Simulation summary

With r2SCAN+D3(BJ), we obtain for TaPt2SSe5 (Cm, no. 8) an average volume per atom of 22 Å3/atom.
Calculations on PbCd3SeS3 (Cm, no. 8) with HSE yield an average volume per atom of 27 Å3/atom.
Calculations on Sc2FeZnC (C2/m, no. 12) with SevenNet-l3i5 (machine-learned potential) yield an average volume per atom of 16 Å3/atom.
Calculations on PbCdSn3Te5 (Cm, no. 8) with r²SCAN yield an average volume per atom of 32 Å3/atom.